Simulation summary

Calculations on O vacancy near the amorphous ZrO₂/amorphous Al₂O₃ interface (distance to interface 2 = 0.3 Å, in a-Al₂O₃, nearest neighbors 1 × Al, 2 × Zr) with HSE06 (remark: one site in one model; a metastable level; this method missed its lab check) yield a transition level above valence band of amorphous ZrO2 (+1/0) of 3.48 eV, a transition level below conduction band of amorphous ZrO2 (+1/0) of 1.59 eV, a transition level above valence band of amorphous Al2O3 (+1/0) of 3.09 eV and a transition level below conduction band of amorphous Al2O3 (+1/0) of 2.35 eV.